DFT results

Crystal & Symmetry & Case & Theory & Density of states within about 0.4 eV of the Fermi level [states/eV per atom] \\
\hline
Ta$_3$PbS$_6$ & P6$_3$/mcm & substitutional antimony impurity at the tantalum site (site 1 of 2), 1 in 12 & PBEsol & 0.312 \\
PdAgF$_4$ & C2/c & substitutional selenium impurity at the fluorine site (2-fold site), 1 in 16 & r2SCAN & 0.272 \\